Simulation summary

Crystal & Case & Functional & Remark & A$_{iso}$(¹¹⁵In) [MHz] & Smallest-magnitude eigenvalue of the In-115 hyperfine matrix [MHz] & A$_{mid}$(¹¹⁵In) (hyperfine principal value of intermediate magnitude) [MHz] & Largest-magnitude principal value of the ¹¹⁵In hyperfine tensor [MHz] \\
\hline
a-In-Zn-O (cation ratio In:Zn = 5:1) & In atom (neighbours O at 2.10, 2.15, 2.16, 2.26 and 2.50 Å; H at 2.10 Å; nearest metal Zn at 3.22 Å; 2.1 Å from the defect) at an O vacancy holding two H (charge +1; as two H on metals; the missing O was bonded to 4 In and 1 Zn; nearest metals Zn at 1.9 Å, In at 2.4 Å, In at 2.6 Å, In at 2.8 Å and In at 2.8 Å) & r2SCAN meta-GGA & a learned potential made the glass; the structure isn't a minimum in HSE06; this method's Ga and In couplings were 30 to 70% too small in two measured radicals; the isotropic part lacks core polarization; this form is never the stable one in HSE06 & -146 & -115 & -157 & -164 \\